Ta₂Mo₂C₃ in C2/m, no. 12 by r²SCAN => square root of the a-axis mean-square displacement of Ta at 298 K 0.049 angstrom, u_rms(Ta) along b at 298 K 0.048 angstrom, rms displacement of Ta along c at 298 K 0.059 angstrom, square root of the a-axis mean-square displacement of Mo at 298 K 0.059 angstrom, u_rms(Mo) along b at 298 K 0.053 angstrom, rms displacement of Mo along c at 298 K 0.052 angstrom
Mg2Pt3O8 in C2/m by r²SCAN => square root of the a-axis mean-square displacement of O at 298 K 0.083 angstrom, u_rms(O) along b at 298 K 0.072 angstrom, rms displacement of O along c at 298 K 0.077 angstrom
MgPtSi in Pnma, no. 62 by r²SCAN => square root of the a-axis mean-square displacement of Mg at 298 K 0.101 angstrom, u_rms(Mg) along b at 298 K 0.102 angstrom, rms displacement of Mg along c at 298 K 0.098 angstrom, square root of the a-axis mean-square displacement of Pt at 298 K 0.100 angstrom, u_rms(Pt) along b at 298 K 0.086 angstrom, rms displacement of Pt along c at 298 K 0.082 angstrom
strontium tetrafluoroberyllate in P2₁/c, no. 14 by r²SCAN => square root of the a-axis mean-square displacement of F at 298 K 0.123 angstrom, u_rms(F) along b at 298 K 0.122 angstrom, rms displacement of F along c at 298 K 0.122 angstrom
TiFe₄Si₃ in P4/mmm, no. 123 by r²SCAN => rms displacement of Ti along c at 298 K 0.048 angstrom, u_rms of Ti perpendicular to c at 298 K 0.050 angstrom, rms displacement of Fe along c at 298 K 0.049 angstrom, u_rms of Fe perpendicular to c at 298 K 0.050 angstrom, rms displacement of Si along c at 298 K 0.057 angstrom, u_rms of Si perpendicular to c at 298 K 0.057 angstrom
Ba(BF4)2 in C2/m by r²SCAN => square root of the a-axis mean-square displacement of F at 298 K 0.160 angstrom, u_rms(F) along b at 298 K 0.153 angstrom, rms displacement of F along c at 298 K 0.169 angstrom
tetraboron carbide in Cm, no. 8 by r²SCAN => square root of the a-axis mean-square displacement of B at 298 K 0.056 angstrom, u_rms(B) along b at 298 K 0.056 angstrom, rms displacement of B along c at 298 K 0.057 angstrom, square root of the a-axis mean-square displacement of C at 298 K 0.054 angstrom, u_rms(C) along b at 298 K 0.054 angstrom, rms displacement of C along c at 298 K 0.052 angstrom
LaAlIrO6 in P-31c by r²SCAN => rms displacement of La along c at 298 K 0.067 angstrom, u_rms of La perpendicular to c at 298 K 0.093 angstrom, rms displacement of Al along c at 298 K 0.080 angstrom, u_rms of Al perpendicular to c at 298 K 0.068 angstrom, rms displacement of Ir along c at 298 K 0.069 angstrom, u_rms of Ir perpendicular to c at 298 K 0.058 angstrom
MgGa₂GeO₆ in C2/c, no. 15 by r²SCAN => square root of the a-axis mean-square displacement of Mg at 298 K 0.136 angstrom, u_rms(Mg) along b at 298 K 0.091 angstrom, rms displacement of Mg along c at 298 K 0.076 angstrom, square root of the a-axis mean-square displacement of Ga at 298 K 0.075 angstrom, u_rms(Ga) along b at 298 K 0.074 angstrom, rms displacement of Ga along c at 298 K 0.073 angstrom
K2Mn(SO4)2·2H2O in P-1 by r2SCAN+U => square root of the a-axis mean-square displacement of O at 298 K 0.134 angstrom, u_rms(O) along b at 298 K 0.139 angstrom, rms displacement of O along c at 298 K 0.130 angstrom
SmNiGa₂ in Cmmm, no. 65 by r²SCAN => square root of the a-axis mean-square displacement of Ga at 298 K 0.082 angstrom, u_rms(Ga) along b at 298 K 0.078 angstrom, rms displacement of Ga along c at 298 K 0.103 angstrom
La₇Ni₃ in P6₃mc, no. 186 by r²SCAN => rms displacement of La along c at 298 K 0.142 angstrom, u_rms of La perpendicular to c at 298 K 0.151 angstrom, rms displacement of Ni along c at 298 K 0.168 angstrom, u_rms of Ni perpendicular to c at 298 K 0.152 angstrom